DFT results

| compound | space group | system | functional | remark | ⁹¹Zr isotropic hyperfine coupling constant [MHz] |
|---|---|---|---|---|---|
| monoclinic zirconia | P21/c, monoclinic | Te incorporated on the O sublattice, charge -1, spin 1/2, on the O site with 3 Zr at a mean 2.09 Å, about C1 symmetry, nucleus: Zr with 7 O at 2.04 to 2.30 Å, 3.07 Å from the atom with the most spin | HSE06 | hardly checked against measurements for such a metal; much of the isotropic part may be the PAW potential's error; the isotropic part is numerically unsure by about 3 MHz; the orbital term is left out, and may be large; the isotropic part lacks core polarization | 28.0 |